Simulation summary

Compound, System, Functional, Remark, Adsorption energy before reaction (negative if bound) [eV], Reaction energy (from the separated reactants to the separated products) [eV], "Reaction energy (from the separated reactants to the adsorbed products, before desorption) [eV]", Desorption energy of the gaseous product [eV]
α-cristobalite SiO₂(101) with 2.4 -OSi(CH3)3 nm⁻² and 2.4 OH nm⁻², "etch step (*O)Si(CH3)3 + HCl(g) → *OH + SiCl(CH3)3(g) (HCl breaking the last Si-O back bond), surface unit cell of 1.63 nm²", r²SCAN+rVV10, not checked against measurements, -0.48, -0.01, -0.48, 0.47